Computed values

AsRbSn (space group P3m1, no. 156) by PET-OMat-S+D3(BJ) (machine-learned potential) -> lowest optical phonon frequency at Γ (imaginary shown as negative) 68.34 cm-1
AuKTe (space group F-43m, no. 216) by r2SCAN -> lowest optical phonon frequency at Γ (imaginary shown as negative) -32.32 cm-1
Ni2CuAl (space group I4/mmm) by PBEsol -> lowest optical phonon frequency at Γ (imaginary shown as negative) 197.6 cm-1
CsHgNaTe2 (space group I-4m2, no. 119) by PET-OMat-S (machine-learned potential) -> lowest optical phonon frequency at Γ (imaginary shown as negative) 36.69 cm-1